First-principles data

Calculations on Ga3HfNb2Ni6 (space group No. 71) with PBEsol yield a mean distance from Hf to its 8 nearest neighbours of 2.634 Å.
Calculations on HfTiTa8Mo2 (space group P-1) with PBEsol yield a mean distance from Hf to its 8 nearest neighbours of 2.875 Å.